DFT results

We ran PBE on AgAl in R-3m (+1.6% strain applied along the [0001] axis) and found that its density of states within about 0.2 eV of the Fermi level is 0.332 states/eV per atom, its mean Fermi velocity is 10.21 10⁵ m/s, its energy relative to the unstrained cell is 1.995 meV/atom and its uniaxial stress, positive in tension is 2.177 GPa.

We ran rev-vdW-DF2 on S₂SnZn in P-6m2 (lattice parameters set to CdSnS₂ values) (remark: doubtful) and found that its density of states within about 0.2 eV of the Fermi level is 0.076 states/eV per atom.

When aluminum in I-43d is calculated with WC, the density of states within about 0.2 eV of the Fermi level is 0.414 states/eV per atom.

When CoRu in P6₃/mmc is calculated with WC, the density of states within about 0.2 eV of the Fermi level is 1.404 states/eV per atom, the spin polarisation near the Fermi level is -14.76 % and the largest spin moment on one atom is 1.239 μB.

We ran PBE+U on CdO₃V in Pm-3m (at 12 GPa) and found that its density of states within about 0.2 eV of the Fermi level is 0.354 states/eV per atom.

When CrN₂Nb in Pmm2 (-1.2% strain applied along the [001] axis) is calculated with PBE, the density of states within about 0.2 eV of the Fermi level is 0.467 states/eV per atom, the mean Fermi velocity is 2.680 10⁵ m/s, the energy relative to the unstrained cell is 2.339 meV/atom and the uniaxial stress, positive in tension is -6.797 GPa.

When hafnium mononitride in P6₃/mmc (+2.4% strain applied along the [0001] axis) is calculated with PBE, the density of states within about 0.2 eV of the Fermi level is 0.289 states/eV per atom, the energy relative to the unstrained cell is 10.12 meV/atom and the uniaxial stress, positive in tension is 11.31 GPa.

When B₂V₃ in P4/mbm (+1.5% [001]/[100] shear strain) is calculated with BLYP, the density of states within about 0.2 eV of the Fermi level is 0.361 states/eV per atom.